Calculated properties

Crystal & System & Method & Remark & Result \\
\hline
reaction Al(C2H5)2(Cp)* → Al(C2H5)2* + (Cp)* on Al-terminated RuAl(100) & - & rev-vdW-DF2 & - & transition-state Al–C bond length for the bond being broken 2.57 angstrom; imaginary frequency of the transition state (magnitude, rigid slab) 20 1/cm; q$_{ads}$(TS), net Bader charge -0.44 e; ZPE correction to E$_{a}$,fwd 0.02 eV \\
the reaction Al(CH3)3I* + TiI3* → Al(CH3)2I* + Ti(CH3)I3* on Al-terminated γ-TiAl(110) & - & rev-vdW-DF2 & the saddle is only one stage's, and another may be higher; DFT didn't follow the whole path; a reactant or product has no intact minimum & transition-state Al–C bond length for the bond being broken 2.11 angstrom; C-Ti separation at the saddle point for the nascent bond 3.03 angstrom; imaginary frequency of the transition state (magnitude, rigid slab) 74 1/cm; q$_{ads}$(TS), net Bader charge -1.56 e; ZPE correction to E$_{a}$,fwd -0.02 eV \\
scission of surface-bound Al(CH$_{2}$CHCH$_{2}$)(C$_{2}$H$_{5}$) into surface-bound Al(CH$_{2}$CHCH$_{2}$) and C$_{2}$H$_{5}$ on the Al/Co termination of CoAl(110) & - & rev-vdW-DF2 & - & transition-state Al–C bond length for the bond being broken 2.52 angstrom; imaginary frequency of the transition state (magnitude, rigid slab) 76 1/cm; q$_{ads}$(TS), net Bader charge 0.42 e; ZPE correction to E$_{a}$,fwd -0.08 eV \\
the reaction Al(CH3CH(CH2)CH3)(Cp)* → Al(CH3CH(CH2)CH3)* + (Cp)* on Al-terminated Al3Ti(110) & - & rev-vdW-DF2 & the saddle has no imaginary mode on a rigid slab & transition-state Al–C bond length for the bond being broken 2.80 angstrom; q$_{ads}$(TS), net Bader charge -0.64 e; ZPE correction to E$_{a}$,fwd 0.00 eV \\
the reaction Al(CH3CH(CH2)CH3)* → Al* + CH3CH(CH2)CH3* on Al/Sc-terminated Al3Sc(111) & - & rev-vdW-DF2 & - & transition-state Al–C bond length for the bond being broken 3.03 angstrom; imaginary frequency of the transition state (magnitude, rigid slab) 77 1/cm; q$_{ads}$(TS), net Bader charge -0.38 e; ZPE correction to E$_{a}$,fwd -0.07 eV \\
Al(CH$_{3}$)$_{2}$Cl* → Al(CH$_{3}$)Cl* + CH$_{3}$* on acac-precovered, Al-terminated θ-CuAl$_{2}$(001) (2.2 acac/nm²) & 1.83 nm² cell, acac: acetylacetonate & rev-vdW-DF2 & the layer has a lower arrangement that the search missed; the surface itself rearranges & transition-state Al–C bond length for the bond being broken 2.52 angstrom; imaginary frequency of the transition state (magnitude, rigid slab) 138 1/cm; q$_{ads}$(TS), net Bader charge -0.52 e; ZPE correction to E$_{a}$,fwd -0.01 eV \\
reaction Al(CH3CH(CH2)CH3)2(CH2CHCH2)* → Al(CH3CH(CH2)CH3)2* + CH2CHCH2* on Al/Ni-terminated NiAl(110) & - & rev-vdW-DF2 & - & transition-state Al–C bond length for the bond being broken 3.02 angstrom; imaginary frequency of the transition state (magnitude, rigid slab) 18 1/cm; q$_{ads}$(TS), net Bader charge 0.09 e; ZPE correction to E$_{a}$,fwd -0.01 eV \\
reaction AlH2(Cp)* → AlH2* + (Cp)* on Al-terminated Al3Ta(110) & - & rev-vdW-DF2 & - & transition-state Al–C bond length for the bond being broken 2.44 angstrom; imaginary frequency of the transition state (magnitude, rigid slab) 59 1/cm; q$_{ads}$(TS), net Bader charge -0.87 e; ZPE correction to E$_{a}$,fwd -0.05 eV \\